{"formula": "Cd2Sn2As2BiSb", "sg": "C2, No. 5", "case": "at 1 GPa", "xc": "HSE06", "remark": "doubtful: the gap is so narrow that the bands may be crossed or inverted", "calculated Eg (direct) [eV]": 0.150}